Sr2Ga3 in Cmcm, (001) surface, 8.6 Å film
functional: r2SCAN meta-GGA
work function: 3.1 eV

Mg5HfAg4 in P4/mmm, neutral Mg vacancy (site 2 of 3), 40-atom cell, from the pure elements
functional: SevenNet-l3i5 (machine-learned potential)
formation energy: 1.1 eV

SrTaNiAs2 in No. 22
functional: r2SCAN meta-GGA
lattice constant a: 5.585 Å
lattice constant b: 5.587 Å
lattice constant c: 13.27 Å
density: 7.654 g/cm³
mean distance to the nearest neighbour: 2.666 Å
mean distance from Ta to its 8 nearest neighbours: 2.649 Å

B6C in R-3m
functional: DFT-LDA
remark: doubtful: the average over energy may be far from the value at the Fermi level itself, and can even change the other way
density of states within about 0.4 eV of the Fermi level: 0.157 states/eV per atom